First-principles data

r2SCAN+rVV10 with the gap of HSE06, with independent particles predicts that TaCuAg$_2$Se$_4$ (#111) (gap: HSE06, wavelength: 198, period: 100, width: 30, height: 150) has a film refractive index at 198 nm of 2.03 and an optical constant k of the film at 198 nm of 1.17.